r²SCAN with HSE06 band edges run on HfO2 [Pca21], interstitial chromium (remark: a lower state may be missing; less sure for a partly filled d or f shell; the host's gap may be too narrow) finished: (+1/0) thermodynamic transition level above the valence band edge = 4.76 eV, (+1/0) thermodynamic transition level below the conduction band edge = 1.32 eV
r2SCAN run on amorphous In-Ga-Zn oxide (In:Ga:Zn = 10:1:1), O atom (bonded to 4 In; 3.28 Å from the defect) at an O vacancy holding one H (charge -1; as H on metal; the missing O was bonded to 3 In; nearest metals In at 2.1 Å, In at 2.2 Å, In at 2.4 Å, Ga at 2.9 Å and In at 3.5 Å) (remark: not checked against measurements; a learned potential made the glass; it may ionize in a larger cell; metals trap two of the electrons, and in HSE06 such forms are almost never as stable as charge +1; includes a lasting rearrangement of the glass; without the cell's charged background, about 0.2 eV higher per unit of positive charge; with the core hole its sign may differ) finished: O 1s XPS binding energy shift (initial-state approximation) referenced to the mean of all O sites in the defect-free film = 0.23 eV, initial-state ΔBE(O 1s) vs. the same atom without the defect = 0.08 eV
r²SCAN on r²SCAN+rVV10 geometries run on clean TiN(100) slab, F atom (bonded to Mo, and to Ti of the surface; one of 4 alike) of intact adsorbed MoF6, adsorption density 0.86 nm⁻² finished: F Bader charge (ground state) = -0.68 e, final-state partial charge on F from Bader analysis, including the charge of the core hole = -0.02 e, adsorbate Bader electron gain in the core-hole state (overstates charge transfer) = 0.60, initial-state F 1s CLS range over like atoms (max − min) = 0.10 eV
LAK on r²SCAN geometries run on SiGe (F-43m) with P on 3.7% of the Si sites (8.7×10²⁰ cm⁻³), ordered alloy, periodic array of neutral dopants, at the undoped r2SCAN lattice, no spin-orbit coupling (remark: the same calculation in HSE06 missed its lab check) finished: calculated electron-induced band gap change in the pristine host (jellium model, equal carrier density) = -0.004 eV, m*_opt (undoped host + jellium, same electron concentration) = 0.385 m₀, bare plasma energy of the jellium-doped host at the same electron density = 1.76 eV
ωB97M-V//ωB97X-D3(BJ) run on the gas-phase dissociation SeO(OH) → Se(OH) + O (remark: not checked against measurements) finished: bond strength (BDE, 0 K) = 4.04 eV
ωB97M-V//ωB97X-D3(BJ) run on electron-attachment-induced SiH3O loss from gas-phase SiF2(OSiH3) giving SiF2⁻ (remark: not checked against measurements) finished: minimum energy thermochemically required for the reaction at 0 K = 3.19 eV
RPBE run on B-decorated Mo(110)–bcc Ta(110) coincidence interface, one impurity atom per 0.63 nm², near-coincidence match of 9:8 surface cells, in-plane rotation 19.5°, misfit accommodated by straining the tantalum 1.1% and 1.1% (remark: the same calculation in r2SCAN missed its lab check; an idealized interface, with no sites tried inside the Ta; an atom of the conductor has entered the other material) finished: Rice-Wang change in work of separation per solute atom, solute on the Ta fracture surface (negative if embrittling) = -1.04 eV
ωB97X-D3(BJ) run on gaseous AlMeF2⁻, doublet, anion of: difluoro(methyl)aluminium finished: ZPVE = 1.073 eV, lowest harmonic frequency = 137 1/cm, harmonic wavenumber of the highest-frequency mode = 3104 1/cm